DFT results

According to transition-state theory on RPBE//r²SCAN+rVV10, the etch step (*Si)SiH(OH)2 → *SiH + Si(OH)2(g) (Si(OH)2 leaving) on Si(111) with every top Si atom bearing a single H (1.15 nm² cell) (remark: r2SCAN+rVV10 missed its lab check on barriers) has a log10 of the rate constant of crossing the barrier in s⁻¹ (25 °C) of -20.3, a log10 of the rate constant of crossing the barrier in s⁻¹ (250 °C) of -6.0 and a log10 of the rate constant of crossing the barrier in s⁻¹ (600 °C) of 1.6.